Calculated properties

crystal; space group; functional; speed of sound (shear waves, polycrystal) [km/s]; elastic-constant Debye temperature TD [K]
NiPtAl; Pnma; PET-OMat-S (machine-learned potential); 2.080; 294.6
CsRbLi2Cd2Te4; C222; r2SCAN meta-GGA; 1.535; 157.3
HfZr2AlN; Cmcm; PET-OMAD-S (machine-learned potential); 3.115; 401.6
Zn4SnGeSi2As8; P1; PET-OMat-S (machine-learned potential); 2.568; 295.7
AgSnCrSe3; Cmcm; GGA-PBEsol; 1.554; 183.7
Al2In3NAs3Sb; Cm; PET-OMAD-S (machine-learned potential); 2.265; 262.3
MnZnCr3AlSe8; R3m; MACE-MPA-0 (machine-learned potential); 2.264; 271.4
Zn4InPbSi2As8; Amm2; PET-OMat-S (machine-learned potential); 2.286; 261.9